Calculated properties

formula; space group; system; functional; remark; result
carborundum (SiC); P63mc; nitrogen interstitial at the 90-degree C-core basal-plane Shockley partial, 4H polytype, Burgers vector 1/3⟨1-100⟩, line along ⟨11-20⟩, glide plane (0001), core structure: glide set, with the single-period reconstruction, one defect per 12.3 Å of line; HSE06 on r2SCAN geometries; not checked against measurements; 0/-1 charge-state transition energy in the bulk crystal, away from the dislocation, referenced to the bulk valence band edge 1.99 eV
AlSb; F-43m; O on Sb's site at the Al core of the 90° Shockley partial, Burgers vector 1/6⟨112⟩, line along ⟨110⟩, glide plane (111), core structure: glide set, with the double-period reconstruction, one defect per 17.5 Å of line; HSE06 on r2SCAN geometries; "not checked against measurements; includes the potential of a charged line, which depends on the cell"; +1/-1 charge-state transition energy at the dislocation core, referenced to the bulk valence band edge 0.93 eV
zinc(II) sulfide (ZnS); F-43m; Cl_S substitutional defect at a 30° Shockley partial with Zn core, Burgers vector 1/6⟨112⟩, line along ⟨110⟩, glide plane (111), core structure: glide set, unreconstructed, one defect per 15.2 Å of line; r2SCAN meta-GGA; "not checked against measurements; includes the potential of a charged line, which depends on the cell"; +1/-1 charge-state transition energy at the dislocation core, referenced to the bulk valence band edge 1.46 eV
elemental silicon (Si); Fd-3m; substitutional Cd on the Si site at a perfect 60° dislocation, Burgers vector 1/2⟨110⟩, line along ⟨110⟩, glide plane (111), core structure: glide set, with a 5/7 ring and its core atoms paired along the line, one defect per 15.4 Å of line; r2SCAN meta-GGA; not checked against measurements; "+1/0 charge-state transition energy in the bulk crystal, away from the dislocation, referenced to the bulk valence band edge 0.07 eV; 0/-1 charge-state transition energy in the bulk crystal, away from the dislocation, referenced to the bulk valence band edge 0.30 eV; -1/-2 charge-state transition energy in the bulk crystal, away from the dislocation, referenced to the bulk valence band edge 0.63 eV"
gallium(III) antimonide (GaSb); F-43m; beryllium on the gallium sublattice at the Ga-core 30° Shockley partial dislocation, Burgers vector 1/6⟨112⟩, line along ⟨110⟩, glide plane (111), core structure: glide set, with its core atoms paired along the line, one defect per 17.3 Å of line; HSE06 on r2SCAN geometries; "not checked against measurements; includes the potential of a charged line, which depends on the cell; an electronic state is unsure"; +1/-1 charge-state transition energy at the dislocation core, referenced to the bulk valence band edge 0.28 eV
GaP; F-43m; Ni on Ga's site at the P core of the perfect 60° dislocation, Burgers vector 1/2⟨110⟩, line along ⟨110⟩, glide plane (111), core structure: glide set, with a 5/7 ring and a single period, one defect per 15.4 Å of line; r2SCAN meta-GGA; not checked against measurements; "0/-1 charge-state transition energy in the bulk crystal, away from the dislocation, referenced to the bulk valence band edge 0.47 eV; -1/-2 charge-state transition energy in the bulk crystal, away from the dislocation, referenced to the bulk valence band edge 1.31 eV"
gallium mononitride (GaN); P63mc; Zn substituting for Ga at a c-type threading screw dislocation (TSD), b = [0001], line direction [0001], lowest-energy core found, one defect every 10.4 Å along the line; r2SCAN meta-GGA; not checked against measurements; "+1/-1 charge-state transition energy at the dislocation core, referenced to the bulk valence band edge 1.37 eV; 0/-1 charge-state transition energy in the bulk crystal, away from the dislocation, referenced to the bulk valence band edge 0.17 eV"